Computed values

We ran CHGNet 0.3.0 (machine-learned potential) on Zr5Ru3 in No. 123 (uniaxial strain ε = -1.5% along [110]) and found that its mean atomic volume is 19.3 Å3/atom. When potassium hexafluoroiodate (KIF6) in No. 148 is calculated with r²SCAN, the mass per unit volume is 3.723 g cm⁻³, the average nearest-neighbor distance ⟨dNN⟩ is 2.106 Å and the ⟨d⟩ from the I site to its 6 NNs is 1.998 Å. We ran PET-OMAD-S (machine-learned potential) on AuZn5 in P-62m (at 7.5 GPa) and found that its mean atomic volume is 13.4 Å3/atom. When infinite-layer SrCuO2 in No. 123 is calculated with r²SCAN+rVV10, the density of states N(E) averaged over approximately EF ± 0.2 eV is 0.173 states/eV per atom and the avg. Fermi velocity vF is 6.951 10⁵ m/s.